Calculated properties

Formula & Symmetry & Theory & net spin moment [Bohr magnetons per atom] \\
\hline
TlY2CuO4 & R-3m, rhombohedral & r²SCAN & 0.0 \\
Ba2AuBi6 & Fm-3m & r²SCAN & 0.0 \\